Calculated properties

r2SCAN run on strontium holmium tantalum oxide (Sr2HoTaO6) [P2_1/c] finished: elastic constant C44 = 84.5 GPa, elastic constant C55 = 76.7 GPa, elastic constant C66 = 93.7 GPa, elastic constant C15 = -1.3 GPa, elastic constant C25 = 5.9 GPa, elastic constant C35 = -7.1 GPa
r2SCAN+rVV10 run on thallium fluoride [Pbcm] finished: elastic constant C11 = 32.8 GPa, elastic constant C12 = 13.4 GPa, elastic constant C13 = 13.3 GPa, elastic constant C22 = 27.3 GPa, elastic constant C23 = 25.6 GPa, elastic constant C33 = 48.7 GPa
r2SCAN+rVV10 run on calcium monocarboaluminate (Ca4Al2(CO3)(OH)12·5H2O) finished: elastic constant C45 = -2.4 GPa, elastic constant C46 = 2.1 GPa, elastic constant C56 = -7.2 GPa
r2SCAN run on CaCu3Ti4O12 [Im-3] finished: elastic constant C11 = 421 GPa, elastic constant C12 = 132 GPa, elastic constant C44 = 110 GPa